Calculated properties

Within r²SCAN, NaSrBe2Ni6ScAl13O36 in Pm is found to have a theoretical band-gap energy of 1.08 eV.